DFT results

Ge7Sn (space group P-43m) was studied in r2SCAN, where its elastic shear modulus equals 48 GPa and its Young's modulus equals 115 GPa.
AgP2ScSe6 (space group P-31c) was studied in r²SCAN+D4, where its elastic shear modulus equals 15 GPa and its Young's modulus equals 37 GPa.
chalcopyrite cadmium tin phosphide (space group I-42d) was studied in r2SCAN, where its elastic shear modulus equals 31 GPa and its Young's modulus equals 81 GPa.
Within r2SCAN, AlGdRh (space group Pnma) is found to have an elastic shear modulus of 32 GPa and a Young's modulus of 87 GPa.
Within r2SCAN, aluminum monosulfide (space group R3m) is found to have an elastic shear modulus of 16 GPa and a Young's modulus of 40 GPa.
Within r²SCAN+U, O9V3Y2 (space group P21) is found to have an elastic shear modulus of 87 GPa and a Young's modulus of 222 GPa.
Within r²SCAN+U, B2NiO6Sn (space group R-3) is found to have an elastic shear modulus of 92 GPa and a Young's modulus of 236 GPa.
Within r2SCAN, ReAlGe (space group I4mm) is found to have an elastic shear modulus of 164 GPa and a Young's modulus of 390 GPa.
Ca7Ni12WO32 (space group P1) was studied in r²SCAN+U, where its elastic shear modulus equals 57 GPa and its Young's modulus equals 149 GPa.
BMg2N3Zn (space group P63/mmc) was studied in r2SCAN, where its elastic shear modulus equals 45 GPa and its Young's modulus equals 119 GPa.
NiPSr (space group P-6m2) was studied in r2SCAN, where its elastic shear modulus equals 46 GPa and its Young's modulus equals 117 GPa.
LaSbSc (space group I4/mmm) was studied in PBEsol, where its elastic shear modulus equals 31 GPa and its Young's modulus equals 81 GPa.